Compound	Theory	Remark	Result
W0.5Mo0.5Te2/MoS2 bilayer	r²SCAN+rVV10 with HSE06 band edges	this method failed a lab check: barrier for holes	valence band discontinuity ΔEv (positive if higher in MoS2) -1.258 eV
W0.25Mo0.75Te2/MoTeSe bilayer	r²SCAN+rVV10 with HSE06 band edges	this method failed a lab check: barrier for holes	valence band discontinuity ΔEv (positive if higher in MoTeSe) -0.694 eV